Calculated properties

Calculations on K5AuO2Te (P4/mmm) with MACE-MPA-0+D3(BJ) (machine-learned potential) yield an energy of formation of -1.17 eV per atom. Calculations on Bi7AsS12 (Pm) with PET-OMAD-S+D3(BJ) (machine-learned potential) yield an energy of formation of -0.50 eV per atom. Calculations on Ba2AuSb (Fm-3m) with PBEsol yield an energy of formation of -0.93 eV per atom. With r²SCAN, we obtain for YLuO3 (R32) an energy of formation of -3.83 eV per atom. Calculations on CsRb3O4 (C2) with MACE-MPA-0 (machine-learned potential) yield an energy of formation of -1.11 eV per atom. With PBEsol, we obtain for Cd5MgSe4Te2 (P3m1) an energy of formation of -0.60 eV per atom. Calculations on MgZn4S3Te2 (Cm) with HSE06 yield an energy of formation of -0.90 eV per atom. With optB88-vdW, we obtain for Sc2S3 (P21/m) (remark: doubtful: it includes the strain energy of another functional's geometry) an energy of formation of -2.14 eV per atom. In the lab, Sc2S3 (Fddd) shows a formation enthalpy of -1171.5 kJ/mol (298 K). Calculations on RbMg4P2Sb (P4/mmm) with r²SCAN+D3(BJ) yield an energy of formation of -0.69 eV per atom. Calculations on InAl2P2As (P3m1) with LDA (remark: doubtful: it includes the strain energy of another functional's geometry) yield an energy of formation of -0.41 eV per atom. With MACE-MPA-0 (machine-learned potential), we obtain for Ti8Ni2AgPd (I4/mmm) an energy of formation of -0.27 eV per atom. With PBEsol, we obtain for TiNiGe (P-6m2) an energy of formation of -0.66 eV per atom. Calculations on Cs2AgSb (Cmcm) with LAK yield an energy of formation of -0.51 eV per atom. With r²SCAN, we obtain for K2Tl2Se3S (Fmm2) an energy of formation of -0.80 eV per atom. With BEEF-vdW, we obtain for KInSe (Cmcm) an energy of formation of -0.83 eV per atom. Calculations on CaZnO2 (Cmcm) with PBEsol yield an energy of formation of -2.19 eV per atom. Calculations on Al3InTe4 (I-42m) with r²SCAN yield an energy of formation of -0.12 eV per atom. With vdW-DF, we obtain for Rh2In2Sn (P-3m1) an energy of formation of -0.26 eV per atom. Calculations on Ga2Al2Te5Se (P1) with PBEsol yield an energy of formation of -0.37 eV per atom. With PET-OMat-S (machine-learned potential), we obtain for CsScS2 (R-3m) an energy of formation of -1.69 eV per atom. Calculations on CsNaSeF6 (P312) with r²SCAN yield an energy of formation of -2.34 eV per atom. Calculations on Cr2CoAl3 (P4/mmm) with WC (remark: not the ground state; doubtful: it includes the strain energy of another functional's geometry) yield an energy of formation of -0.16 eV per atom. With r²SCAN, we obtain for Ta2NbMo3C3 (P3m1) an energy of formation of -0.43 eV per atom. Calculations on Rb2KTeH (P4/mmm) with HSE06 yield an energy of formation of -0.74 eV per atom. With revTPSS, we obtain for V3Ge2Sn (Imm2) (remark: doubtful: it includes the strain energy of another functional's geometry) an energy of formation of 0.18 eV per atom. With HSE06, we obtain for ZnAl2Se4 (P-42m) an energy of formation of -0.98 eV per atom. With r²SCAN, we obtain for CaY3Pt4Cd2 (C2) an energy of formation of -1.03 eV per atom. Calculations on Pt6SnSb (Fm-3m) with PET-OMat-S (machine-learned potential) yield an energy of formation of -0.25 eV per atom. Calculations on ZrSnS3Te (P3m1) with SCAN+rVV10 yield an energy of formation of -1.00 eV per atom. With SG4, we obtain for Ti3TaN (Pm-3m) an energy of formation of -0.78 eV per atom. With PBEsol, we obtain for Lu2Mg (P63/mmc) an energy of formation of 0.05 eV per atom. Calculations on GaAl3P3As (Pm) with MACE-MPA-0 (machine-learned potential) yield an energy of formation of -0.54 eV per atom.